DFT results

- PbSi2C3 in Imm2, +1.6% uniaxial strain along [010]: PET-MAD-S 1.6+D3(BJ) (machine-learned potential) energy relative to the unstrained structure 3.366 meV/atom, longitudinal stress in uniaxial tension (+) or compression (−) 5.352 GPa
- Na₂PO₈Cl in P3, -3% uniaxial strain along [0001]: MACE-MPA-0 (machine-learned potential) energy relative to the unstrained structure 1.011 meV/atom, longitudinal stress in uniaxial tension (+) or compression (−) -0.740 GPa
- Sb₂WO₆ in Aea2, +2% biaxial strain in the (010) plane: PET-OMat-S (machine-learned potential) (remark: doubtful: it relaxed to a cell whose proportions differ from the given one's by over 8%) energy relative to the unstrained structure 5.263 meV/atom, average in-plane stress (tensile positive) 2.671 GPa
- Bi₄Te₃SSe₂ in Pm, -1% uniaxial strain along [001]: PET-MAD-S 1.6+D3(BJ) (machine-learned potential) energy relative to the unstrained structure 0.232 meV/atom, longitudinal stress in uniaxial tension (+) or compression (−) -0.255 GPa